compound & theory & activation barrier from the adsorbed reactant [eV] \\
\hline
CH₂C(O)O* dissociation into CH₂* and CO₂* on Ru(0001) & RPBE//rev-vdW-DF2 & 1.03 \\